Simulation summary

| Crystal | Symmetry | Case | Functional | Remark | Result |
|---|---|---|---|---|---|
| an NbOI2-type monolayer of NbOCl2 | - | at +4% biaxial strain, relaxed from a polar start | r²SCAN+rVV10 | not checked against measurements | shortest Nb-O distance (Nb with 6 neighbors) 1.78 Å; longest Nb-O distance (Nb with 6 neighbors) 2.25 Å; shortest Nb-Cl distance (Nb with 6 neighbors) 2.45 Å; longest Nb-Cl distance (Nb with 6 neighbors) 2.55 Å |
| Mo atom inserted into amorphous Ru46W28N26 | - | relaxed from the largest voids, mean over sites | RPBE on r²SCAN geometries | not checked against measurements; a learned potential made the glass | solution energy (against bulk Mo) 0.43 eV |
| gas-phase dissociative ionization e⁻ + InMe3(py) → InMe2(py) + CH3⁺ + 2 e⁻ | - | py: pyridine | ωB97M-V//ωB97X-D3(BJ) | not checked against measurements | thermochemical threshold energy at 0 K 12.59 eV |
| amorphous InGaZnO4 with a low mass density of 5.53 g cm⁻³ | - | O atom (bonded to 2 In, 1 Ga and 1 Zn; to 1 In, 1 Ga and 1 Zn without the defect; 2.35 Å from the defect) at interstitial H (charge -1; as H on metal; nearest metals Zn at 1.7 Å, Ga at 1.8 Å, Zn at 2.2 Å, Ga at 2.9 Å and Ga at 3.1 Å) | DFT-r2SCAN | such values missed their lab check; a learned potential made the glass; usually not the lowest form at this charge | quadrupole coupling C_Q of ¹⁷O 5.22 MHz; field-gradient asymmetry η 0.37 |
| hydroxylated α-Al2O3(0001) with a bridging OH density of 15.3 nm⁻² | - | band of the bend of OH bonded to two Al (the highest in wavenumber of 3 such; 6 modes per cell) at the reacting site before the step O-H* + HfCl4 → O-HfCl3* + HCl, 1.4 nm² cell | r²SCAN+rVV10 | not checked against measurements | infrared intensity (per cell, field normal to the surface) 59 km/mol |
| oxygen vacancy near the a-HfO2/a-In2O3 interface | - | 1.3 Å into the amorphous In2O3 from interface 1 | DFT-HSE06 | one site in one model; shallow levels aren't counted; a nearby site is lower; a lower state of another sort isn't counted; a lower structure may be missing | stable charge across the gap of amorphous In2O3 2 e |
| clean copper (111) surface | - | reaction HfCl4 → HfCl3* + Cl* at a full inhibitor layer of pivalic acid (bound by tBuCOOH → C5H9O2* + ½ H2; 3.4 per nm²), 1.48 nm² cell | r²SCAN+rVV10 | not checked against measurements; the inhibitors move aside, over an unknown barrier; the top may be a constrained point on the way into the layer | transition-state energy (relative to the separated reactants) 0.48 eV; shift of the transition-state energy by the inhibitor (inhibited less uninhibited surface, each at its best site) 1.59 eV |
| bare Ru(0001) | - | reaction HfCp(NMe2)3 → C11H22HfN3* + H* (by C-H scission; HfCp(NMe2)3 = (cyclopentadienyl)tris(dimethylamido)hafnium) at a full inhibitor layer of N,N-dimethylaniline (bound by PhNMe2 → C8H10N* + ½ H2; 1.9 per nm²), less one molecule per cell,, 1.57 nm² cell, gas at 10 Pa | transition-state theory on r²SCAN+rVV10 | not checked against measurements; with estimated vibrations | log10 of the prefactor of the reaction from the adsorbed state in s⁻¹ (250 °C) 8.4; log10 of the rate constant of the reaction from the adsorbed state in s⁻¹ (250 °C) 10.5; log10 of the reverse rate constant in s⁻¹ (250 °C) 5.1; log10 of the reaction probability per collision (250 °C) 0.0 |
| H2S/a-HfO2 with 6.7 surface OH groups per nm² | - | coverage 0.84 per nm², intact | rev-vdW-DF2//r²SCAN+rVV10 | not checked against measurements; one small patch, and a learned potential made the glass | adsorption energy (negative if bound) -0.55 eV |
| amorphous 2:1:3 indium-gallium-zinc oxide | - | In atom (bonded to 5 O; 3.07 Å from the defect) at interstitial H (charge -1; as a hydroxyl; nearest metals In at 2.5 Å, Zn at 2.7 Å, In at 2.8 Å, In at 2.8 Å and In at 3.1 Å) | HSE06 on r²SCAN geometries | such values missed their lab check, which had only other elements; a learned potential made the glass; it may ionize in a larger cell; metals trap two of the electrons, and in HSE06 such forms are almost never as stable as charge +1; includes a lasting rearrangement of the glass; the sign means little, as η is near 1 | quadrupole coupling C_Q of ¹¹⁵In -290 MHz |
| gas-phase dissociation RuCp(allyl)(CO) → RuCp(allyl) + CO | - | - | ωB97M-V//ωB97X-D3(BJ) | not checked against measurements; far from the other functionals | bond dissociation energy at 0 K 1.92 eV |
| Ta(NMe2)5 adsorbed on AlN(0001), with NH2 on three in four of the top Al atoms and NH3 on the rest | - | coverage 1.00 per nm², intact | rev-vdW-DF2//r²SCAN+rVV10 | not checked against measurements; the slab has an unscreened polarization field | adsorption energy (negative if bound) -0.72 eV |
| gaseous CoH(chd)⁻ | - | quartet, anion of: (1,3-cyclohexadiene)hydridocobalt | ωB97M-V//ωB97X-D3(BJ) | the doublet is spin-contaminated, so the true gap may differ much; a ground state's spin is unsure | electronic energy of the doublet relative to the quartet 0.11 eV |
| fluorinated rutile SnO2(110) surface with 4.7 terminal and 4.7 bridging F atoms per nm², in which 3.1 O atoms per nm² are then each replaced by 2 F | - | reaction O(surface) + F2(g) → 2 F(surface) + 1/2 O2(g), 1.29 nm² cell | HSE06//r²SCAN+rVV10 | not checked against measurements; a rebuilt layer, which a real surface needn't reach; sensitive to the slab's thickness | mean reaction energy (from zero up to this coverage) -3.47 eV |
| Bi atom inserted into amorphous SiO2 | - | charge -1, Fermi level at mid-gap, mean over cells' lowest sites | HSE06 on r²SCAN geometries | not checked against measurements; a learned potential made the glass | solution energy (against a free Bi atom) 2.80 eV |
| gas-phase reaction NH3 + cyclo[OSiH2OSiH2OSiH2OSiH2] → NH2SiH2OSiH2OSiH2OSiH2OH | - | second reactant: a molecular model of a siloxane ring of four Si; surface modeled: silica | ωB97X-D3(BJ) | - | reaction entropy at 298 K and 1 bar -126.6 J/(mol K); zero-point contribution to the reaction enthalpy 4.9 kJ/mol |
| gas-phase reaction B(SiH3)Cl2 → B(SiH3)Cl + Cl | - | - | a collision-limit estimate on r²SCAN-D4//PBE0-D3(BJ) | not checked against measurements | log10 of an upper bound on the high-pressure rate constant in s⁻¹ (200 °C) -36.5; log10 of an upper bound on the high-pressure rate constant in s⁻¹ (300 °C) -27.3; log10 of an upper bound on the high-pressure rate constant in s⁻¹ (400 °C) -20.8 |
| Ru2Si | Pnma | free-standing 0.45 nm diameter [001] nanowire, 9 atoms per repeat, as Ru6Si3 | DFT-r2SCAN | not checked against measurements; partly reconstructed from the ideal cut; magnetic here, unlike the bulk, perhaps spuriously | excess energy over the bulk crystal (0 K) 1.907 eV/atom; excess energy per nominal surface area (0 K) 2.63 J/m² |
| bare W(110) | - | C atom (in C5H5; bonded to H and 2 C, and to W of the surface; C-C 1.47 to 1.49 Å, C-surface W 2.14 Å; one of 2 alike) of the adsorbed product of the step RuCp2 → Ru(C5H5)* + C5H5*, coverage 0.88 per nm² | r²SCAN ΔSCF on r²SCAN+rVV10 geometries | its lab check passed, but had no case like this; the product may have lower forms | core-level C 1s binding energy (from the Fermi level, calibrated to one measured line) 283.63 eV |
| TiAl3 | I4/mmm | Fe migration by the vacancy mechanism, on Al's site, paired with a vacancy of Al | optB86b-vdW on r²SCAN geometries | not checked against measurements | solute-vacancy binding energy (positive if they attract) 0.20 eV |
| pair of bare Cu(111) and, as its reference, amorphous Al2O3 with 7.2 OH/nm² | - | initial uptake of HfCl4 after the inhibitor pyridine (100 Pa; a full layer wherever it stays), precursor at 10 Pa | transition-state theory on r²SCAN+rVV10 (no better than guessing on published processes) | this method missed its lab check on sticking probabilities; first steps on ideal surfaces, not a film's selectivity; one patch of a glass that a learned potential made; the limits are for a further step that takes 1 s or no time; the slab has a lower form; this approach missed its lab check on selectivity; uptake on Al2O3 may be too high; uptake on Cu(111) is rough | lower limit of log10 of the uptake rate on Cu(111) over that on Al2O3 (150 °C) -20.7; lower limit of log10 of the uptake rate on Cu(111) over that on Al2O3 (250 °C) -19.8; lower limit of log10 of the uptake rate on Cu(111) over that on Al2O3 (350 °C) -7.2; upper limit of log10 of the uptake rate on Cu(111) over that on Al2O3 (150 °C) -10.7; upper limit of log10 of the uptake rate on Cu(111) over that on Al2O3 (250 °C) -9.4; upper limit of log10 of the uptake rate on Cu(111) over that on Al2O3 (350 °C) 0.0 |
| the W2N (fcc metal with ordered N in half of its octahedral holes)(001) / bcc W(110) junction | - | listed from the bottom up, matched at 3:8 surface cells, strained by up to 2.3%, each crystal's close-packed rows turned from the last one's by 8° | r²SCAN + Landauer transport | this method missed its lab check on sharp joins of pure metals; an idealized interface; may not be converged; it has moments that may be an artifact; a lower structure may exist | specific resistance 3.26 fΩ m²; mean electron reflection probability (incident from the lower W2N) 70.0 %; mean electron reflection probability (incident from the upper W) 73.3 %; Landauer conductance per area 0.2199 ×10¹⁵ S/m² |
| Gd-doped tetragonal (P42/nmc) ZrO2 with Gd on 12.5% of cation sites and compensating vacancies on 3.12% of O sites | - | clamped to the polar phase's (001) plane at 0% biaxial strain, in its own lowest orientation, one quasi-random Zr28Gd4O62 cell | DFT (LDA) | not checked against measurements; 4f levels left out | theoretical band gap (counting any defect levels) 3.86 eV |
| (001) rs-MgO/rs-BeO SL | - | 7 and 1 cation planes in turn, stress-free, space group P21, pseudocubic axes a ≤ b, single domain at 0 K and fixed strain | r²SCAN+rVV10 with PBEsol's Born charges and ε∞ | not checked against measurements; functionals give different space groups; r2SCAN+rVV10 misses the rise in permittivity seen in real (Be,Mg)O films | permittivity between fields of ±1 MV/cm (normal to the layers) 10.9; polarization induced by 1 MV/cm (normal to the layers) 0.87 μC/cm²; energy density stored at 1 MV/cm (normal to the layers) 0.44 J/cm³ |